Computed values

SOGGA gives Ga4S4TeSe (Imm2) (remark: doubtful: it includes the strain energy of another functional's geometry) a formation energy from the elements of -0.58 eV atom⁻¹. r²SCAN+D3(BJ) gives 4H-Ag (P63/mmc) (+2.4% uniaxial strain along [11-20]) a density of states N(E) averaged over approximately E_F ± 0.2 eV of 0.262 states/eV per atom, a ⟨v_F⟩ of 14.20 10⁵ m/s, a ΔE vs. the undeformed cell of 3.135 meV/atom and a tension-positive uniaxial stress of 2.185 GPa.